Formula & Symmetry & Case & Functional & Total carbon spin population [electrons] & Total phosphorus spin population [electrons] & Total silicon spin population [electrons] \\
\hline
4H-SiC & P6$_3$mc & V$_{C}$-P$_{Si}$ associate, 4H polytype, charge +2, spin 1/2, on the quasi-cubic site of C and the quasi-cubic site of Si, about C3v symmetry & HSE06 hybrid DFT & 0.29 & 0.36 & 0.35 \\